r2SCAN gives Sr3YB24 [Pmmm] a Re εr at 633 nm wavelength of 6.8 and an optical dielectric constant (imaginary part, 633 nm) of 0.87.